First-principles data

crystal & symmetry & functional & C44 [GPa] & VRH Poisson's ratio & isotropic aggregate VP [km s⁻¹] & aggregate shear-wave velocity VS [km s⁻¹] & elastic Debye temperature θD [K] \\
\hline
hexagonal HgLi5 & P-6m2 & PET-OMAD-S (machine-learned potential) & 6.67 & 0.363 & 2.824 & 1.308 & 160.9 \\